[r2SCAN+U] KCrF2 in I4/mcm, tetragonal: density = 3.16 g/cm³, energy above competing phases = 396 meV/atom
[r²SCAN] Cr2V3Se6 in R3, rhombohedral: largest atomic moment = 3.13 μB, magnetisation = 0.49 T, lead of parallel spins over the best other order = -46 meV per magnetic atom